Simulation summary

| Formula | Symmetry | Method | Volume-normalised absorption cross-section of a small spherical particle in water over 400–700 nm [μm²/μm³] | Volume-normalised absorption cross-section of a small spherical particle in water over 700–1350 nm [μm²/μm³] |
|---|---|---|---|---|
| SrPd₅Au₇ | No. 44 | r²SCAN | 21 | 6.0 |
| La₂RhCu₃Ge₄ | No. 115 | r²SCAN | 19 | 6.5 |
| NiPd₃Cu₄ | No. 123 | r²SCAN | 19 | 4.4 |
| Ca5Cu3 | I4/mcm | r²SCAN | 46 | 4.7 |
| SrRh₄Ge₆ | No. 121 | r²SCAN | 9.7 | 3.8 |
| SrLaPd4Sn2 | P-6m2 | r²SCAN | 27 | 8.1 |
| Y3RhSn3Ge2 | P-62m | r²SCAN | 13 | 5.7 |
| ZrNi₅Sb | No. 123 | r²SCAN | 13 | 2.9 |